Computed values

crystal & space group & method & result \\
\hline
La$_2$Cu$_4$Ga$_3$Ge & P$\bar{4}$m2 & DFT (r2SCAN) & elastic stiffness constant C$_{11}$ 164 GPa; elastic stiffness constant C$_{12}$ 41.1 GPa; elastic stiffness constant C$_{13}$ 76.9 GPa; elastic stiffness constant C$_{33}$ 131 GPa; elastic stiffness constant C$_{44}$ 46.5 GPa; elastic stiffness constant C$_{66}$ 34.9 GPa \\
Sr$_4$CaB$_3$N$_6$ & Im$\bar{3}$m & DFT (r2SCAN) & elastic stiffness constant C$_{11}$ 147 GPa; elastic stiffness constant C$_{12}$ 53.9 GPa; elastic stiffness constant C$_{44}$ 36.4 GPa \\
Hf$_3$Co$_2$Au & P4/mmm & DFT (r2SCAN) & elastic stiffness constant C$_{11}$ 211 GPa; elastic stiffness constant C$_{12}$ 108 GPa; elastic stiffness constant C$_{13}$ 129 GPa; elastic stiffness constant C$_{33}$ 212 GPa; elastic stiffness constant C$_{44}$ 74.9 GPa; elastic stiffness constant C$_{66}$ 63.0 GPa \\
ordered Mg$_{0.5}$Cd$_{0.5}$Te & Pmn2$_1$ & r2SCAN+rVV10 & elastic stiffness constant C$_{44}$ 10.7 GPa; elastic stiffness constant C$_{55}$ 11.0 GPa; elastic stiffness constant C$_{66}$ 12.4 GPa \\
Ti$_7$TaN$_8$ & Fm$\bar{3}$m & DFT (r2SCAN) & elastic stiffness constant C$_{11}$ 636 GPa; elastic stiffness constant C$_{12}$ 136 GPa; elastic stiffness constant C$_{44}$ 170 GPa \\
Sr$_2$YGaCr$_2$O$_7$ & Ima2 & r2SCAN+U & elastic stiffness constant C$_{11}$ 164 GPa; elastic stiffness constant C$_{12}$ 58.3 GPa; elastic stiffness constant C$_{13}$ 55.0 GPa; elastic stiffness constant C$_{22}$ 222 GPa; elastic stiffness constant C$_{23}$ 79.0 GPa; elastic stiffness constant C$_{33}$ 247 GPa \\
C3H11N6O3PS2 & P-1 & r2SCAN+rVV10 & elastic stiffness constant C$_{24}$ 8.1 GPa; elastic stiffness constant C$_{25}$ -0.6 GPa; elastic stiffness constant C$_{26}$ 6.1 GPa; elastic stiffness constant C$_{34}$ 4.0 GPa; elastic stiffness constant C$_{35}$ -12.5 GPa; elastic stiffness constant C$_{36}$ -1.7 GPa \\
MoMnGaC & P$\bar{6}$m2 & DFT (r2SCAN) & elastic stiffness constant C$_{11}$ 265 GPa; elastic stiffness constant C$_{12}$ 56.0 GPa; elastic stiffness constant C$_{13}$ 110 GPa; elastic stiffness constant C$_{33}$ 262 GPa; elastic stiffness constant C$_{44}$ 114 GPa \\